DFT results

Calculations on magnesium incorporated on the beryllium sublattice in α-BeO (electrically neutral) with HSE06 (partly with r2SCAN force constants) + T-matrix (remark: not checked against measurements) yield a resonant frequency of phonon–defect scattering of 6.5 THz.
With DFT-r2SCAN, we obtain for an In atom (bonded to 5 O at 2.05 to 2.39 Å) in amorphous InGaZnO4 with a low mass density of 4.75 g cm⁻³ (undefected host, quenched structure no. 7) (remark: such values missed their lab check, which had only other elements; a learned potential made the glass) a QCC C_Q for In-115 of -162 MHz and a quadrupolar asymmetry parameter η_Q of 0.29.